Simulation summary

| crystal | symmetry | system | functional | remark | result |
|---|---|---|---|---|---|
| vacancy-ordered double perovskite Rb2SeBr6 | Fm-3m | - | SCAN | - | theoretical direct band gap 2.279 eV |
| Pb<sub>3</sub>Hg<sub>2</sub>S<sub>5</sub> | R3m | - | rev-vdW-DF2 | - | mean atomic volume 26.9 Å^3/atom |
| Al4SiO8 | C2/m | -1.2% biaxial strain in the (001) plane | r²SCAN | - | mean atomic volume 9.3 Å^3/atom |
| Fe3Al2 | Fdd2 | -1.6% biaxial strain in the (010) plane | GGA-PBEsol | - | longest Al–neighbour distance in the first coordination sphere 2.992 Å; out-of-plane strain normal to (010) 1.135 % |
| cubic strontium molybdate(IV) | Pm-3m | - | PET-MAD-S 1.6 (machine-learned potential) | - | mean atomic volume 12.5 Å^3/atom |
| SnGeSTe | Pm | -1.5% uniaxial strain along [010] | TPSS | - | average electron effective mass 0.29 mₑ |
| gallium vanadate (GaVO<sub>4</sub>) | P2/c | on the lattice of GaTaO4 | r²SCAN | - | photon energy at which the absorption coefficient reaches 10 μm⁻¹ 2.242 eV; optical reflectivity at a wavelength of 589 nm 31.11 %; optical constant n at 589 nm 3.499; extinction coefficient κ (λ = 589 nm) 0.275; optical constant n at 193 nm 2.025; extinction coefficient κ (λ = 193 nm) 1.633 |
| CaSc<sub>2</sub>Ni | P4/mmm | - | GGA-PBEsol | - | formation energy per atom -0.13 eV per atom |
| InGa<sub>4</sub>P<sub>3</sub>Bi<sub>2</sub> | R3m | - | TM | - | electronic DOS in a window of about ±0.2 eV centered on the Fermi energy 0.093 states/eV per atom |
| BaCrS<sub>2</sub> | P4/nmm | +3% biaxial strain in the (001) plane | WC | - | theoretical bandgap 0.00 eV |
| Ag<sub>4</sub>PbBi | F-43m | - | r²SCAN | - | density ρ 10.81 g cm⁻³; ⟨d<sub>NN</sub>⟩ 3.007 Å; cell parameter a 8.046 Å; mean Pb-site bond distance (CN = 16) 3.372 Å |
| C<sub>16</sub>H<sub>10</sub>ZnN<sub>4</sub>O<sub>2</sub> | P-1 | - | HSE06+D3(BJ) | doubtful: the cell isn't fully relaxed | average electron effective mass 4.87 mₑ |
| HfRuSi | Pnma | - | r²SCAN | - | electronic DOS in a window of about ±0.4 eV centered on the Fermi energy 0.355 states/eV per atom |
| La<sub>5</sub>P<sub>4</sub>Sb | C2/m | +1% biaxial strain in the (001) plane, other dimensions held | r²SCAN | - | electronic DOS in a window of about ±0.2 eV centered on the Fermi energy 0.083 states/eV per atom |
| TiPt<sub>2</sub>S<sub>6</sub> | R-3 | - | HSE06+D3 | - | average electron effective mass 1.35 mₑ |
| MgHg<sub>5</sub>S<sub>6</sub> | C222 | - | PET-MAD-S 1.6 (machine-learned potential) | - | formation energy per atom -0.46 eV per atom |